First-principles data

tetragonal (P42/nmc) ZrO2 with Ge on 6.25% of the cation sites, clamped to the polar phase's (001) plane at -3% biaxial strain, in its own lowest orientation, one quasi-random Zr30Ge2O64 cell by r2SCAN+rVV10 (remark: this method missed its lab check) → mean static permittivity (at fixed strain) 34.7, static permittivity normal to the film (at fixed strain, with its fourfold axis along the film's normal) 18.0, lowest principal static permittivity (at fixed strain) 18.0, middle principal static permittivity (at fixed strain) 38.7, highest principal static permittivity (at fixed strain) 47.4